{"compound": "a Si vacancy near the interface of pseudomorphic Si0.5Ge0.5 on Si(001)", "system": "0.7 Å into the Si from interface 1, at a site bonded to 1 Ge + 3 Si", "method": "DFT-HSE06", "remark": "one site in one model; one charge is only metastable; this method missed its lab check", "trap energy E_T − E_v in Si0.5Ge0.5 band-edge reference, vertical transition +2 → +1 [eV]": -0.29, "Franck-Condon relaxation energy in charge state +1 after the vertical transition from +2 [eV]": 0.11, "total mass-weighted displacement, +2/+1 [amu^½ Å]": 3.1}